First-principles data

NbC in Fm-3m, Y migration by the vacancy mechanism, on Nb's site, paired with a vacancy of Nb | optB86b-vdW on r2SCAN geometries (remark: the same calculation in r2SCAN missed its lab check) | activation energy of diffusion at a fixed vacancy concentration: 5.06 eV
TiAl3 in I4/mmm, Be migration by the vacancy mechanism, on Al's site, paired with a vacancy of Al | PBEsol on r2SCAN geometries (remark: the same calculation in r2SCAN missed its lab check) | activation energy of diffusion at a fixed vacancy concentration: 1.03 eV
MoP in P-6m2, Zr migration by the vacancy mechanism, on Mo's site, paired with a vacancy of Mo | RPBE on r2SCAN geometries (remark: the same calculation in r2SCAN missed its lab check; a structure wasn't relaxed in its final electronic state) | activation energy of diffusion at a fixed vacancy concentration: 3.81 eV
trigonal Ta2C in P-3m1, Sc diffusing by the vacancy mechanism, on the Ta sublattice, in a pair with one Ta vacancy | PBEsol on r2SCAN geometries (remark: the same calculation in r2SCAN missed its lab check) | activation energy of diffusion at a fixed vacancy concentration: 3.07 eV
cubic AlRh in Pm-3m, Mn diffusing by the vacancy mechanism, on the Rh sublattice, in a pair with one Rh vacancy | RPBE on r2SCAN geometries (remark: the same calculation in r2SCAN missed its lab check; an upper bound) | activation energy of diffusion at a fixed vacancy concentration: 3.10 eV
hexagonal NbSi2 in P6222, Cu diffusing by the vacancy mechanism, on the Nb sublattice, in a pair with one Nb vacancy | RPBE on r2SCAN geometries (remark: the same calculation in r2SCAN missed its lab check; an upper bound) | activation energy of diffusion at a fixed vacancy concentration: 4.19 eV
hexagonal VN in P-6m2, Y diffusing by the vacancy mechanism, substituting for V, as a complex with a vacant V site | RPBE on r2SCAN geometries (remark: the same calculation in r2SCAN missed its lab check; a structure wasn't relaxed in its final electronic state) | activation energy of diffusion at a fixed vacancy concentration: 1.50 eV
orthorhombic ZrSi2 in Cmcm, Li diffusing by the vacancy mechanism, Si-site substitution with a V_Si partner, c < a < b setting | PBEsol on r2SCAN geometries (remark: the same calculation in r2SCAN missed its lab check) | activation energy of diffusion at a fixed vacancy concentration: 1.33 eV
Ti2AlN in P63/mmc, Ag migration by the vacancy mechanism, on Al's site, paired with a vacancy of Al | PBEsol on r2SCAN geometries (remark: the same calculation in r2SCAN missed its lab check) | activation energy of diffusion at a fixed vacancy concentration: 0.81 eV
cubic TiC in Fm-3m, Bi diffusing by the vacancy mechanism, on the Ti sublattice, in a pair with one Ti vacancy | RPBE on r2SCAN geometries (remark: the same calculation in r2SCAN missed its lab check; a lower path may be missing) | activation energy of diffusion at a fixed vacancy concentration: 2.38 eV
cubic AlIr in Pm-3m, W diffusing by the vacancy mechanism, on the Al sublattice, in a pair with one Al vacancy | optB86b-vdW on r2SCAN geometries (remark: the same calculation in r2SCAN missed its lab check; may not be converged with the cell's size) | activation energy of diffusion at a fixed vacancy concentration: 3.08 eV
cubic TiN in Fm-3m, Be diffusing by the vacancy mechanism, on the N sublattice, in a pair with one N vacancy | DFT-r2SCAN (remark: this method missed its lab check) | activation energy of diffusion at a fixed vacancy concentration: 2.38 eV